DFT results

r²SCAN gives the neutral point defect Va$_{Cu}$ in CuZr$_4$P in P4/mcc (24-atom cell) a density of states within about 0.4 eV of the Fermi energy of 0.831 states/eV per atom.
r²SCAN gives Al$_3$AgCu$_2$Y$_3$ in P$\bar{6}$ a density of states within about 0.4 eV of the Fermi energy of 0.516 states/eV per atom and a mixing energy relative to YAgAl and YCuAl in the P$\bar{6}$2m structure of -7.562 meV atom⁻¹.
r²SCAN gives Nb$_2$HfK$_3$O$_9$ in P$\bar{3}$m1 a density of states within about 0.4 eV of the Fermi energy of 0.385 states/eV per atom.
HSE06 gives W substituting for Sc (8-fold site) in Sc3Pd4Ag in R-3m (1 in 12) a density of states within about 0.4 eV of the Fermi energy of 0.458 states/eV per atom.
r²SCAN gives Ga substituting for Sn in ZrIrSn in P-62c (1 in 12) a density of states within about 0.4 eV of the Fermi energy of 0.341 states/eV per atom.
PBEsol gives the point defect Bi$_{Sn}$ (site 1 of 3) in HgSn$_5$Se$_6$ in C2/m (1 in 15) a density of states within about 0.4 eV of the Fermi energy of 0.285 states/eV per atom.
HSEsol predicts that BaMg9Al3 in C2/m has a density of states within about 0.4 eV of the Fermi energy of 0.354 states/eV per atom.
r2SCAN+D3(BJ)-ATM gives BiY$_2$O$_2$ in I4/mmm a density of states within about 0.4 eV of the Fermi energy of 0.119 states/eV per atom.
vdW-DF-cx gives Ti$_2$TaSiC$_4$ in P3m1 a density of states within about 0.4 eV of the Fermi energy of 0.249 states/eV per atom.
HSE06 gives a neutral Nb vacancy in NbZn2Ga in P4/mmm (32-atom cell) a density of states within about 0.4 eV of the Fermi energy of 0.157 states/eV per atom.
r²SCAN predicts that Ta substituting for Mo (site 4 of 4) in Mo4Ge3Si5 in P4mm (1 in 16) has a density of states within about 0.4 eV of the Fermi energy of 0.174 states/eV per atom.
HISS gives the neutral point defect Au$_{Si}$ in AuLaSi in P6$_3$mc (24-atom cell) a density of states within about 0.4 eV of the Fermi energy of 0.401 states/eV per atom.
LDA gives the point defect Ga$_{Au}$ in AlAu in Pnma (12.5% Ga) (remark: doubtful: the cells may differ in a second way, such as a distortion that only some of them made, so their differences needn't come from the stated change) a density of states within about 0.4 eV of the Fermi energy of 0.252 states/eV per atom.
LDA gives Ti$_2$HfN$_4$ in Cmcm a density of states within about 0.4 eV of the Fermi energy of 0.097 states/eV per atom.
PBEsol predicts that the neutral point defect Va$_{Ru}$ (site 3 of 3) in Ru$_5$CrSi$_4$ in P4/mmm (40-atom cell) (remark: not the ground state; doubtful: the cells may differ in a second way, such as a distortion that only some of them made, so their differences needn't come from the stated change) has a density of states within about 0.4 eV of the Fermi energy of 0.418 states/eV per atom, a total magnetic moment per cell of 0.000 μB and a maximum local spin moment of 0.000 μB.
r²SCAN predicts that the point defect Sn$_{Al}$ in Al$_3$PtLa$_2$ in R$\bar{3}$m (1 in 12) has a density of states within about 0.4 eV of the Fermi energy of 0.537 states/eV per atom.
r²SCAN gives Pt$_2$YMg$_4$ in P4$_2$/mnm a density of states within about 0.4 eV of the Fermi energy of 0.490 states/eV per atom.
PBEsol predicts that a neutral Ti vacancy (16-fold site) in Ti7Al6 in R-3m (52-atom cell) has a density of states within about 0.4 eV of the Fermi energy of 0.841 states/eV per atom.
vdW-DF3-opt2 predicts that pyrite-type FeTe$_2$ in Pa$\bar{3}$ has a density of states within about 0.4 eV of the Fermi energy of 1.122 states/eV per atom.
rVV10 gives WTaSe$_3$Te in Imm2 a density of states within about 0.4 eV of the Fermi energy of 0.495 states/eV per atom.
vdW-DF predicts that GaZr$_2$N in P6$_3$/mmc has a density of states within about 0.4 eV of the Fermi energy of 0.363 states/eV per atom.
r2SCAN+SOC predicts that Al$_4$Ga$_3$AgCa$_2$ in P$\bar{4}$m2 has a density of states within about 0.4 eV of the Fermi energy of 0.254 states/eV per atom.
PBEsol gives the point defect Pd$_{Cd}$ in monteponite (CdO) (1 in 16) (remark: doubtful: the average over energy may be far from the value at the Fermi level itself, and can even change the other way) a density of states within about 0.4 eV of the Fermi energy of 0.180 states/eV per atom.
r2SCAN+D3(BJ)-ATM+SOC predicts that SnPtCa in P31m has a density of states within about 0.4 eV of the Fermi energy of 0.434 states/eV per atom.